An ordered monolayer of the amine C18H39N (R-NH2 → RNH2*, R = octadecyl) on bare tetragonal W2N(001), of the β-Mo2N type (3.64 molecules per nm², 2 per cell) was studied in optB88-vdW on rev-vdW-DF2 geometries (remark: not checked against measurements; noisy by about 0.05 eV), where its work function of the uncoated surface equals 4.24 eV.
Within HSE06, Al on Sn's site next to Nb on Sn's site in rutile SnO2 (P42/mnm) (charge +1, spin 1/2, about Cs symmetry, nucleus: Al with 6 O at 1.90 to 2.17 Å, part of the defect, 2.03 Å from the atom with the most spin) (remark: the isotropic part lacks core polarization) is found to have an isotropic ²⁷Al hyperfine coupling a of -17.0 MHz and an axial ²⁷Al hyperfine coupling b (A∥ = a + 2b) of 0.99 MHz.
Within HSE06-D3(BJ)//r²SCAN+rVV10 with a ωB97M-V cluster correction, the reaction O-WF5* + AcOH → O-WF4(OAc)* + HF (co-reactant's ligand exchange; following O-H* + WF6 → O-WF5* + HF; the grafted W is bonded to one O of the surface) on α-cristobalite SiO2(101) with 4.9 single silanols per nm² (1.63 nm² cell) (remark: not checked against measurements) is found to have an adsorption energy before reaction (negative if bound) of -0.95 eV, a reaction energy (from the separated reactants to the separated products) of 0.19 eV, a reaction energy (from the separated reactants to the adsorbed products, before desorption) of -0.28 eV and a desorption energy of the gaseous product of 0.47 eV.
Within DD-PBE0 on HSE06 geometries, a Hf_Mg center in MgO (charge 0, spin 1, about C2h symmetry, nucleus: O with 6 Mg at 2.10 to 2.11 Å, 3.64 Å from the atom with the most spin, mean of 4 alike) is found to have an isotropic ¹⁷O hyperfine coupling a of -4.60 MHz, an axial ¹⁷O hyperfine coupling b (A∥ = a + 2b) of -0.41 MHz, a quadrupole coupling eQVzz/h of ¹⁷O of 0.18 MHz and a net spin on the atom (in its Voronoi cell) of 0.008 electrons.
Within ωB97M-V//ωB97X-D3(BJ), the gas-phase dissociation Zr(OMe)4(SMe2)⁻ → Zr(OMe)3(SMe2) + OCH3⁻ (remark: not checked against measurements; more diffuse functions might bind the anion more; the ion is at best metastable) is found to have a dissociation energy at 0 K of 2.68 eV.
Within PBE0-D3(BJ)/SMD//B3LYP-D4 with no outer waters, the aqueous conversion of [Ce(C2H7O7P2)(H2O)6]²⁺ (square antiprismatic, doublet, ligand bound by 2 phosphoryl O, protonated at alcohol O and phosphoryl O ×3) to [Ce(C2H7O7P2)(H2O)5]²⁺ (capped trigonal prismatic, doublet, ligand bound by 2 phosphoryl O, protonated at alcohol O and phosphoryl O ×3) (balanced by liquid water; ligand, in any protonation state: 1-hydroxyethane-1,1-diphosphonate) (remark: not checked against measurements) is found to have a standard Gibbs energy change at 25 °C of 2.8 kJ/mol.
the reaction (CH3)3CNH2* → (CH3)3CNH* + H* on Mo(110) precovered with 2.3 (EtCp) per nm² (1.75 nm² cell) was studied in RPBE//rev-vdW-DF2 (remark: the reactant is unbound in this method, so this means little), where its activation barrier from the adsorbed reactant equals 1.13 eV.
Sr on Zr's site next to Ta on Zr's site in monoclinic ZrO2 (P21/c) (charge 0, spin 1/2, about C1 symmetry, nucleus: Zr with 7 O at 2.04 to 2.31 Å, 3.91 Å from the atom with the most spin) was studied in DD-PBE0 on HSE06 geometries (remark: this charge is never the stable one; the sign means little, as η is near 1), where its quadrupole coupling eQVzz/h of ⁹¹Zr equals 23.3 MHz.
Within ωB97X-D3(BJ), an intermediate of the gas-phase ligand exchange Mo((CH3)3CN)2(N(CH3)2)2 + AlH(CH3)2 → MoH((CH3)3CN)2(N(CH3)2) + Al(N(CH3)2)(CH3)2 (S = 0, new bonds formed and old bonds not yet broken) is found to have a Al-N distance (bond that the reaction forms) of 1.92 Å and a Al-N Mayer bond order (bond that the reaction forms) of 0.62.
An O atom (bonded to 1 In and 2 Ga; 3.00 Å from the defect) at an O vacancy holding one H (charge -1; as H on metal; the missing O was bonded to 2 In and 1 Ga; nearest metals Ga at 2.0 Å, In at 2.4 Å, In at 2.4 Å, Zn at 3.1 Å and Ga at 3.1 Å) in amorphous In-Ga-Zn oxide (In:Ga:Zn = 2:1:3) was studied in LAK on r²SCAN geometries (remark: such values missed their lab check; a learned potential made the glass; it may ionize in a larger cell; metals trap two of the electrons, and in HSE06 such forms are almost never as stable as charge +1; includes a lasting rearrangement of the glass), where its quadrupole coupling C_Q of ¹⁷O equals 3.06 MHz.
A Ga atom (with a share of the trapped electrons; neighbours O at 1.91, 1.91 and 1.95 Å; nearest metal Ga at 2.48 Å; 1.52 Å from the defect) at an O vacancy (charge 0; the missing O was bonded to 1 In and 2 Ga; nearest metals Ga at 1.5 Å, Ga at 1.8 Å, In at 2.9 Å, In at 2.9 Å and Zn at 3.2 Å) in amorphous In-Ga-Zn oxide (In:Ga:Zn = 1:2:1) was studied in LAK ΔSCF on r²SCAN geometries (remark: not checked against measurements; a learned potential made the glass), where its core-level Ga 2p binding-energy shift (relative to its element's mean in the defect-free film) equals -0.49 eV.
Within r²SCAN + one-dimensional multiphonon theory with HSE06 coupling, a nearest-neighbor V_Si–B_C pair in 4H-SiC (Si_h–C_k site pair, total magnetization 2 μ_B (q = -1) and 1 μ_B (q = -2)) (remark: the same atoms are lower as another defect; from an extrapolated curve; such values missed their lab check badly, and real capture can be far faster) is found to have a direct multiphonon capture cross-section at 300 K (electron capture at charge -1) of 2.2e-18 cm².